Simulation summary

crystal	case	functional	ECN(Ge)	average bond distance of Ge to its bonded neighbors [Å]	ECN(Zr)	average bond distance of Zr to its bonded neighbors [Å]	ECN(O)	average bond distance of O to its bonded neighbors [Å]
Ge-doped polar orthorhombic ZrO₂ (Pca2₁) with Ge on 6.25% of cation sites	(111) film at -1% biaxial strain, one quasi-random Zr30Ge2O64 cell	r²SCAN+rVV10	5.4	1.904	6.5	2.129	3.2	2.109